Calculated properties

[DFT-LDA] Cd3Se2Te [Imm2], (010) surface, 13.2 Å film: IP = 5.59 eV
[hybrid DFT (HSE06)] monoclinic LiMgCl2Br(001) surface [P21/m], slab thickness = 9.0 Å: IP = 8.55 eV
[r²SCAN+D4] AgSCO3F3 [R-3], sheet, 2 layers: IP = 7.04 eV
[HSE03] tetragonal cesium palladium mercury chloride (Cs2PdHgCl6) [I4/mmm], (100)-oriented surface, slab thickness = 7.4 Å: IP = 6.85 eV
[mTASK] NaAlSe2 [I4/mcm], (100) surface, 15.1 Å film: IP = 6.61 eV
[DFT (PBEsol)] rhombohedral ordered Cd0.25Zn0.75Te(11-20) surface [R3m], slab thickness = 10.9 Å: IP = 5.19 eV
[DFT (PBEsol)] tetragonal ordered In0.2Ga0.8Sb(100) surface [I-4], slab thickness = 14.7 Å: IP = 4.85 eV
[DFT (PBEsol)] β1-K2UF6(10-10) surface, slab thickness = 11.3 Å: IP = 2.79 eV